First-principles data

According to GGA-PBEsol, Ti$_3$NbRu$_3$Co [P4mm, tetragonal] (remark: without LO-TO splitting) has a top optical phonon of 358 cm-1.
According to MACE-MPA-0 (machine-learned potential), AgRu$_7$ [Fm$\bar{3}$m, cubic] (remark: without LO-TO splitting) has a top optical phonon of 203 cm-1.
According to GGA-PBEsol, Mn2NiSi [I4/mmm] (remark: without LO-TO splitting) has a top optical phonon of 354 cm-1.
At the SevenNet-0+D3(BJ) (machine-learned potential) level, Ba$_3$Pb$_2$Nb$_4$O$_{15}$ [P3m1, trigonal] (remark: without LO-TO splitting) shows a top optical phonon of 826 cm-1.
According to GGA-PBEsol, a 2D sheet of CdSnSeTe (in-plane ε$_{xx}$ = ε$_{yy}$ = +1%) (remark: without LO-TO splitting) has a top optical phonon of 176 cm-1.
At the HSE06+D3(BJ) level, C10H10Cl4N2Pt [C2/m] (at 1 GPa) (remark: without LO-TO splitting) shows a top optical phonon of 3291 cm-1.
According to GGA-PBEsol, LaIr$_2$SnSi [I4mm, tetragonal] (remark: without LO-TO splitting) has a top optical phonon of 372 cm-1.
At the PET-OMat-S+D3(BJ) (machine-learned potential) level, MgLi$_2$SiTe$_4$ [I$\bar{4}$2m, tetragonal] (remark: without LO-TO splitting) shows a top optical phonon of 389 cm-1.
According to PET-MAD-S 1.6 (machine-learned potential), Ag$_4$CuBr$_5$ [R3m, rhombohedral] (remark: without LO-TO splitting) has a top optical phonon of 173 cm-1.
At the MACE-MPA-0 (machine-learned potential) level, BaInSn$_4$ [Immm, orthorhombic] (remark: without LO-TO splitting) shows a top optical phonon of 126 cm-1.
According to rVV10, TiNb$_3$S$_4$Se$_4$ [P3m1, trigonal] (remark: without LO-TO splitting) has a top optical phonon of 354 cm-1.
According to MACE-MPA-0 (machine-learned potential), TiFe$_2$In [P4/mmm, tetragonal] (remark: without LO-TO splitting) has a top optical phonon of 259 cm-1.
At the PET-OMat-S (machine-learned potential) level, TiNi$_2$Pt [P4/mmm, tetragonal] (remark: without LO-TO splitting) shows a top optical phonon of 232 cm-1.
At the Stillinger-Weber (force field) level, Cd$_3$Zn$_5$S$_6$Te$_2$ [P3m1, trigonal] (remark: without LO-TO splitting) shows a top optical phonon of 440 cm-1.
According to PET-OMat-S (machine-learned potential), Ba2VO4 [I4/mmm] (remark: without LO-TO splitting) has a top optical phonon of 549 cm-1.
At the MACE-MPA-0 (machine-learned potential) level, UPd4Al [F-43m] (remark: without LO-TO splitting) shows a top optical phonon of 287 cm-1.